formula	functional	remark	D(E) averaged from about 0.2 eV below to about 0.2 eV above EF [states/eV per atom]
A15 AlV3	WC	doubtful: the cell's symmetry or starting geometry may have kept it from a lower structure	1.976